With DFT-r2SCAN, we obtain for intermetallic HoTi2Al in Pbcm, No. 57 a density of 5.91 g/cm³, an energy above competing phases of 39 meV/atom and a states at Fermi level of 0.55 per eV per atom. With r2SCAN+rVV10, we obtain for MnVSe3F in Cm, No. 8 a density of 5.29 g/cm³ and a states at Fermi level of 0.33 per eV per atom. With DFT-r2SCAN, we obtain for Sc3FeC4 in Immm a density of 4.41 g/cm³, an energy above competing phases of -16 meV/atom, a cohesive energy of 6.40 eV/atom and a states at Fermi level of 0.37 per eV per atom. Calculations on TaNb2O5 in Cm with DFT-r2SCAN yield a density of 7.79 g/cm³, an energy above competing phases of 78 meV/atom and a cohesive energy of 7.03 eV/atom.